crystal; theory; remark; reaction energy relative to isolated adsorbed species, without coadsorbate interactions [eV]
cyclo[C(C)CCCHCHCH]* → CCCHCHCHCC* on Ru(10-15); RPBE//rev-vdW-DF2; not checked against measurements; -0.37